Simulation summary

We ran PBEsol ΔSCF on r2SCAN geometries on an As_Zr center in monoclinic ZrO₂ (P2₁/c) (charge -1, atom: As with 3 O at 1.82 to 1.86 Å, part of the defect) (remark: such values missed their lab check) and found that its core-level As 3d binding-energy shift (relative to As on Zr's site at charge +1) is -1.53 eV.
We ran DFT (r2SCAN) on an O atom (bonded to 4 Zn at 1.93 to 1.96 Å) in a-GaZnO (Ga:Zn = 1:5) (defect-free quenched configuration #2) (remark: such values missed their lab check; a learned potential made the glass) and found that its quadrupole coupling C_Q of ¹⁷O is -1.32 MHz and its field-gradient asymmetry η is 0.71.
We ran RPBE//rev-vdW-DF2 on the reaction AlF* + H* → Al* + HF* on Al/Ir-terminated IrAl(110) (remark: this method puts whole depositions too far uphill) and found that its reaction energy (each species adsorbed separately) is 2.68 eV.
We ran r2SCAN+rVV10 on one Cu adatom on free-standing monolayer h-BN with a four-atom hole (one N and its three neighbours) whose 6 rim atoms each carry one H (relaxed adsorption geometry) (remark: this method missed its lab check) and found that its distance from the sheet's mid-plane is 1.97 Å.
We ran r2SCAN+rVV10 on the reaction Si-H + H2S → Si-SH + H2 of one molecule with one Si-H bond in Si₄₄N₆₂H₂₆ model of a-SiN:H with 20% hydrogen content (at one 1.47 Å bond picked for a low transition state, with the attacked Si bonded to 1 H and 3 N, and the leaving H to 1 Si, with the molecule beside it, before it reacts) (remark: the glass is a bond-switching model) and found that its distance from the attacked Si to the leaving H is 1.47 Å, its distance from the attacked Si to the molecule's S is 4.40 Å, its distance from the molecule's S to the transferred H is 1.35 Å and its distance from the leaving H to the transferred H is 2.70 Å.
We ran ωB97M-V//PBE0-D3(BJ) on the gas-phase reaction HfF3 → HfF2 + F (remark: not checked against measurements) and found that its reaction enthalpy at 298 K is 638.0 kJ/mol.
We ran hybrid DFT (HSE06) on a Cuᵢ center in anatase TiO₂ (μi = μi(pure element) for every species) (remark: a lower state may be missing; not checked against measurements) and found that its formation energy with Fermi level in mid gap is -1.16 eV, its most stable charge with Fermi level in mid gap is 2 e, its formation energy with Fermi level at valence band top (charge +3) is -6.13 eV, its formation energy with Fermi level at valence band top (charge +2) is -4.84 eV and its formation energy with Fermi level at valence band top (charge +1) is -1.70 eV.
When ZrO₂:Ca (Pca2₁, 3.12% cation-site substitution, 1.56% of O sites vacant for charge balance) ((111) epitaxial film, biaxial strain of +2%, alloy modelled by one Zr₃₁CaO₆₃ SQS, spatially uniform switching via a tetragonal structure) is calculated with DFT (LDA) (remark: the same calculation in r2SCAN+rVV10 missed its lab check; real films switch at far lower fields), the intrinsic coercive field from the path's steepest slope (forward) is 5.5 MV/cm and the intrinsic coercive field from the path's steepest slope (backward) is 4.9 MV/cm.
When aqueous-phase H₃PO₄-mediated hydrolysis of the Si–N linkage in hydrogen-rich nitride or polysilazane modeled as the SiH(NH₂)₂-NHSiH₃ cluster (3 additional explicit water molecules, 1 M etchant, associative mechanism) is calculated with ωB97M-V/SMD//B3LYP-D4 (remark: this method missed its lab check; no saddle was found, so a constrained structure stands in for it), the Gibbs energy of the eighth transition state relative to the separated reactants (Si-N breaks, 25 °C) is -24.8 kJ/mol.
When the (Nᵢ + Oᵢ) complex in diamond cubic Si (Fd3̄m) (charge -1, Cs symmetry, local vibrational mode: the 4th highest of 5) is calculated with DFT (r2SCAN), the share of the mode's kinetic energy (on a Si 1.64 Å from the defect's O) is 0.40, the share of the mode's kinetic energy (on a Si 1.65 Å from the defect's O) is 0.38, the share of the mode's kinetic energy (on the defect's O) is 0.17 and the share of the mode's kinetic energy (on a Si 1.74 Å from the defect's N) is 0.02.
When SiMe3Cl adsorbed on amorphous InGaZnO4 with 6.9 OH per nm² (0.86 intact molecules per nm²) is calculated with r2SCAN+rVV10 (remark: partly dissociated, with a bond stretched by over 18%; one small patch, and a learned potential made the glass; the surface is metastable, as it has a lower form; at best metastable, as a reacted form is lower in r2SCAN+rVV10), the net Bader charge on the adsorbate is 0.07 e and the vacuum level shift on adsorption is 0.47 eV.
When the reaction O2* → 2 O* on Ir(111) precovered with 1.2 (MeCp) per nm² (1.61 nm² cell) is calculated with optB88-vdW//rev-vdW-DF2 (remark: the same calculation in rev-vdW-DF2 missed its lab check on clean surfaces' barriers; the clean surface's cell may differ in width), the energy of the transition state less that on the clean surface, both relative to the gas is -0.20 eV.
We ran ωB97M-V//ωB97X-D3(BJ) on the gas-phase dissociative ionization e⁻ + BMe(NH3) → B(NH3)⁺ + CH3 + 2 e⁻ (remark: not checked against measurements) and found that its thermochemical threshold energy at 0 K is 9.59 eV.
When gaseous FeI(CO)2 (name: dicarbonyliodoiron) is calculated with PBE0-D3(BJ)//ωB97X-D3(BJ) (remark: not checked against measurements; probably a little low, as the bonds to iodine come out too short), the vertical electron affinity is 1.67 eV and the anion vertical detachment energy is 2.61 eV.
When molecular O₂ trapped interstitially in an amorphous In/Ga/Zn oxide, In:Ga:Zn = 2:3:1 (adjacent to a void, where the 0 charge state is a spin-triplet O₂ molecule with one O coordinated to no cation and the other to Zn at 2.21 Å, Fermi energy at the conduction band edge, with respect to gaseous O₂) is calculated with HSE06 (relaxed in HSE06) (remark: a learned potential made the glass; not checked against measurements, and a related check on crystals missed; without dispersion; one site in one model; the glass itself moved as HSE06 relaxed it), the formation energy (charge -1) is 0.60 eV and the formation energy (charge -2) is 0.04 eV.
When interstitial O in non-crystalline In-Ga oxide of metal ratio In:Ga = 1:2 (at a site where it rests at charge 0 as a peroxide ion, with O bonded to Ga at 2.01 Å, Ga at 2.10 Å, In at 2.45 Å, and O bonded to Ga at 1.94 Å, In at 2.33 Å) is calculated with hybrid DFT (HSE06) (remark: a learned potential made the glass; not checked against measurements, and a related check on crystals missed; a single hole may be bound too weakly; one site in one model), the transition level below conduction band (0/-1) is 0.64 eV, the transition level below conduction band (-1/-2) is 1.68 eV, the transition level above valence band (0/-1) is 2.32 eV and the transition level above valence band (-1/-2) is 1.28 eV.